DFT results

* SrMg₂Ag₉ intermetallic (C2/m), Zn on the Ag site (site 1 of 3), 1 in 27: PBEsol DOS near EF (about ±0.4 eV) 0.342 states/eV per atom
* RuTlOCl₄, 2D slab: r²SCAN+SOC DOS near EF (about ±0.4 eV) 0.421 states/eV per atom
* MgZn₂Al₂ intermetallic (I4/mmm), Ni on the Zn site, 1 in 10: AM05 DOS near EF (about ±0.4 eV) 0.356 states/eV per atom
* TiNbW₄N₆ (titanium niobium tungsten nitride) (Pmm2), C on the N site (site 1 of 4), 1 in 12: v2-sregTM DOS near EF (about ±0.4 eV) 0.382 states/eV per atom
* RuCuCo₂Al₄ intermetallic (I4/mmm), neutral vacancy on the Ru sublattice, 32-atom cell: vdW-DF2 DOS near EF (about ±0.4 eV) 0.453 states/eV per atom
* Mg₅Zn intermetallic (P4/mmm): SCAN+rVV10 DOS near EF (about ±0.4 eV) 0.390 states/eV per atom
* SnGe2 (Cm), As substituting for Ge (site 6 of 8), 1 in 24: LDA DOS near EF (about ±0.4 eV) 0.165 states/eV per atom
* CoNi₆Cu intermetallic (P4/mmm), neutral Cu-on-Ni antisite defect (next to 4 Co and 8 Ni), 32-atom cell: PBEsol DOS near EF (about ±0.4 eV) 1.249 states/eV per atom, spin polarisation in the vicinity of the Fermi level -61.06 %, net magnetic moment of the simulation cell (spin only) 20.02 μ_B, maximum local spin moment 1.754 μ_B
* Sr2MnPt3Si4 (P-4m2), Ga substituting for Si (site 3 of 3), 25% Ga: AM05 DOS near EF (about ±0.4 eV) 0.544 states/eV per atom, spin polarisation in the vicinity of the Fermi level -9.50 %, net magnetic moment of the simulation cell (spin only) 2.653 μ_B, maximum local spin moment 3.042 μ_B
* B20 PdAl, As on the Al site, 1 in 16: HSE06 DOS near EF (about ±0.4 eV) 0.143 states/eV per atom
* Ta₃NbV₆Si₆ (tantalum niobium vanadium silicide) (Amm2), W on the Ta site (next to 5 Si, 2 Ta and 8 V), 1 in 6: PBEsol DOS near EF (about ±0.4 eV) 0.734 states/eV per atom
* Ti3Pt (Pm-3n), In substituting for Ti, 1 in 24: r²SCAN+SOC DOS near EF (about ±0.4 eV) 1.088 states/eV per atom